First-principles data

Within DFT (r2SCAN), Cu2 Sn2 Sr1 in C2/m, monoclinic is found to have an average volume per atom of 22.4 Å³ per atom.

Li1 Ni2 Si1 in Fm3̄m, cubic was studied in WC, where its density of states N(E) averaged over approximately E_F ± 0.2 eV equals 0.578 states/eV per atom and its mean Fermi velocity ⟨v_F⟩ equals 5.117 10⁵ m/s.

Ag1 Cu3 Mg1 Sc1 in R3m, rhombohedral was studied in DFT (r2SCAN), where its E_form equals -0.17 eV/atom.

Mo2CuB2 in Immm was studied in DFT (r2SCAN), where its ρ(300 K) equals 17.0 uOhm cm.